Ga₂Se₃ (space group I4₁md, tetragonal), (110) surface, top layer half a layer of Ga₂Se₂, then Se by r²SCAN+rVV10 => isotropic part of the surface stress tensor (positive for tension) 0.0 N/m
CeZn₃ (space group Pnma, orthorhombic), (001) surface, top layer Ce, then Zn by r2SCAN => surface energy γ 1.06 J m⁻²
B20 FeGe (space group P213), (100) surface, ending in Ge over Fe by r2SCAN => work function 4.49 eV
FeCoGa (space group I4mm), (001) surface, ending in Ga over Co by r2SCAN => work function 3.83 eV
CuInTe2 (space group I-42d), self-trapped hole by r²SCAN+rVV10 (remark: no self-trapped carrier was found) => self-trapping energy 0.00 eV
ordered Ba₀.₅Sr₀.₅HfO₃ (space group I-42m, tetragonal), (110) surface, top layer O, then Hf₂O₂, from the bulk band edges by HSE06 => VBM depth below vacuum 6.47 eV
SrTiO₃ (space group Imma, orthorhombic), point defect V_O, site 8g at 0.25 0.51 0.25 by HSE06 (remark: further charges may be stable; By its imaginary polar vibration the perfect crystal would distort at 0 K, and these numbers are for the undistorted form) => ε(2+/+) − Ev 3.38 eV, Ec − ε(2+/+) 0.00 eV, ε(+/0) − Ev 3.38 eV, Ec − ε(+/0) 0.00 eV
monoclinic HfO2 (space group P21/c), Si on Hf's site next to a vacancy of O by HSE06 => binding energy of the complex for (Si_Hf–V_O)•• from Si_Hf× + V_O•• (positive means attraction) 1.20 eV, binding energy of the complex for (Si_Hf–V_O)× from Si_Hf× + V_O× (positive means attraction) 0.84 eV, binding energy of the complex for (Si_Hf–V_O)′ from Si_Hf′ + V_O× (positive means attraction) 0.99 eV
Cu₂CdGeTe₃.₆Se₀.₄ (space group I-42m, tetragonal), configurationally random alloy by HSE06 => theoretical electronic band gap 0.72 eV
K₃Mn₂O₈ (space group R-3m, rhombohedral), (10-11) surface, top layer K, then O by r2SCAN => work function 4.68 eV
BaBe2Si2O7 (space group Pmn21), P on Si's site by HSE06 => ε(+/−) − Ev 5.90 eV, Ec − ε(+/−) 1.73 eV
BaNbF7 (space group P21/m), (10-1) surface, ending in F over 2 F, from the bulk band edges by HSE06 => VBM depth below vacuum 10.86 eV